* Cr<sub>3</sub>Pt<sub>3</sub>Au<sub>2</sub> (#65): PBEsol (remark: not the ground state; doubtful: the cell and its end members may not have kept one structure) energy of mixing ΔE<sub>mix</sub> (reference states: Cr<sub>3</sub>Pt<sub>5</sub> and Cr<sub>3</sub>Au<sub>5</sub>, both in space group Cmmm) 123.2 meV per atom